Computed values

The etch step (*O)3Si(OH) + HF(g) → (*O)3SiF + H2O(g) (HF replacing OH) on amorphous SiO2 surface bearing 1.4 free OH groups per square nanometer (four-coordinate Si site, Si-O = 1.62/1.64/1.64/1.66 Å in the initial state, 1.62 Å bond dissociates, 1.45 nm² periodic cell) was studied in r2SCAN+rVV10 (remark: one patch of a glass that a learned potential made; one site of one small amorphous model; other bonds change too; the surface is metastable, as it has a lower form), where its calculated post-step slab gap (thin slab, incl. surface states, free of gaseous products) equals 5.83 eV. Within HSE06-D3(BJ)//r2SCAN+rVV10, the etch step (*Si)2(*SiF)Si• + CF3I(g) → (*Si)2(*SiF)SiI + CF3(g) (the dangling bond taking I from CF3I) on Si(100)-(2×1):F with one F per dimer atom (1.18 nm² surface cell) (remark: its k-points omit Γ, so the gap may be too wide) is found to have a calculated E_gap (thin slab, incl. surface states, before reaction) of 1.44 eV, an energy of the highest occupied state of the initial slab, referenced to vacuum of -6.73 eV, a slab LUMO energy vs. vacuum before the reaction step of -5.29 eV, a calculated post-step slab gap (thin slab, incl. surface states, free of gaseous products) of 1.89 eV, a slab HOMO energy vs. vacuum after reaction, with any gas-phase product removed of -6.89 eV and an E_LUMO − E_vac of the slab (after the step, any gaseous product desorbed) of -5.00 eV. The etch step (*N)2(*NH)Si(NH2) + H2O(g) → (*N)2Si(NH2)(OH) + *NH2 (H2O breaking the Si-N back bond (to *NH)) on a-Si3N4 surface at coverages of 4.3 nm⁻² for NH2 and 4.3 nm⁻² for NH (four-coordinate Si site, Si-N = 1.71/1.71/1.81/1.85 Å in the initial state, 1.71 Å bond dissociates, 1.16 nm² periodic cell) was studied in r2SCAN+rVV10 (remark: one patch of a glass that a learned potential made; one site of one small amorphous model; the surface is metastable, as it has a lower form), where its calculated E_gap (thin slab, incl. surface states, before reaction) equals 3.74 eV. The etch step (*Ge)SiCl3 + HCl(g) → *GeH + SiCl4(g) (HCl breaking the last Si-Ge back bond; once the site has reacted with 2 HCl) on Si0.5Ge0.5(100)-(2×1), with one Cl on each dimer atom (at the Si that starts bonded to Cl at 2.03, Cl at 2.03, Cl at 2.04 and Ge at 2.43 Å, whose 2.43 Å bond breaks, 1.22 nm² cell) was studied in HSE06-D3(BJ)//r2SCAN+rVV10 (remark: includes the strain of a crowded layer; its k-points omit Γ, so the gap may be too wide; one random arrangement of the alloy), where its calculated E_gap (thin slab, incl. surface states, before reaction) equals 2.01 eV, its energy of the highest occupied state of the initial slab, referenced to vacuum equals -6.57 eV and its slab LUMO energy vs. vacuum before the reaction step equals -4.56 eV.